Calculated properties

Q: What does DFT-PBE give for monoclinic Sn3S2Se [C2/m] (C2/m-type ordering)?
A: The formation enthalpy is -0.42 eV/atom.

Q: What does DFT-PBEsol give for tetragonal CeIr2Ga2 [I4/mmm]?
A: The volume is 17.7 Å3/atom.

Task: estimate the DFT-PBE result for monoclinic Cu2InAlO4 [P2/m] (-2.4% isotropic strain within the (001) plane).
Answer: volume 11.8 Å3/atom

Q: What does DFT-r2SCAN give for triclinic NaV4Mn3O12 [P-1]?
A: The largest single-site spin moment (m_max) is 4.270 μ_B.

Task: estimate the r2SCAN+rVV10 result for VPtS2Se2 [C2/m] (+3% uniaxial strain along [001]).
Answer: near-Fermi-level density of states (DOS, window half-width ≈ 0.2 eV) 0.378 states/eV per atom, spin polarisation in the vicinity of the Fermi level 54.16 % and largest single-site spin moment (m_max) 1.474 μ_B

Q: What does MACE-MPA-0 (machine-learned potential) give for rhombohedral Pb2SnTiO6 [R3m]?
A: The volume is 13.5 Å3/atom.

Q: What does PET-OMat-S (machine-learned potential) give for tetragonal TiNbCo6 [P4/mmm]?
A: The volume is 11.8 Å3/atom.

Q: What does DFT-PBE give for trigonal Cu2InScO4 [P-3m1] (remark: doubtful)?
A: The hole effective mass (harmonic mean over directions) is 2.898 m₀, the elastic constant C12 is 66.82 GPa and the elastic constant C33 is 330.7 GPa.